First-principles data

## Zr₆C₅N [P3̄m1], neutral Zr vacancy (site 3 of 3), 36-atom cell
GGA-PBEsol results
near-Fermi-level density of states (DOS, window half-width ≈ 0.4 eV): 0.323 states/eV per atom

## indium aluminum oxide (InAlO₃) [Cm]
HSE06@PBE results
computed E_g: 3.40 eV